Computed values

1. orthorhombic Ga4TeSeS2 in Fmm2, no. 42, under uniaxial strain of -0.5% in the [001] direction: r2SCAN longest distance from S to its first shell of neighbours 2.305 Å, mean transverse strain 0.078 %